[r2SCAN+SOC] Sc-Ti-Ir compound Sc₄TiIr₅ [P4/mmm], (1 1 0) facet, d_slab = 4.4 Å: computed band gap Eg = 0.00 eV
[MACE-MPA-0 (machine-learned potential)] wolframite-type ScTaO4 [P2/c], Pb substituting for Sc, 1 in 4: ΔE_sub = 7.24 eV
[hybrid DFT (HSE06)] magnesium scandium manganese sulfide Mg₂Sc₂MnS₆, (110)-oriented film, thickness ≈ 10 Å, indices referred to the ordered cell, O substituted for the outermost S: ionization potential = 4.75 eV
[optB86b-vdW] Mg-Hf-Zr compound Mg₃HfZr₁₂ [P4/mmm], neutral native Hf interstitial (Hfᵢ), 32 atoms/cell: DOS near EF (about ±0.4 eV) = 1.174 states/eV per atom
[optPBE-vdW] At1 Br1 Mg1 [C2/m] (remark: doubtful: it includes the strain energy of another functional's geometry): formation enthalpy = -1.44 eV atom⁻¹
[r2SCAN+rVV10] W-Mo-Cr compound WMo₂Cr [P4/mmm], (1 1 0) facet, d_slab = 4.3 Å: electron work function = 4.65 eV
[r2SCAN+D3(BJ)] vanadium molybdenum selenide V₂MoSe₆ [C2/m], freestanding sheet, 2L: electron work function = 5.32 eV
[hybrid DFT (HSE06)] Mo1 S6 Se2 W3 [P6̄m2], neutral W monovacancy (VW) (next to 3 S and 3 Se), 36-atom host supercell, chemical potentials taken from the elemental phases (remark: doubtful: it includes the strain energy of another functional's geometry): ΔEf = 6.23 eV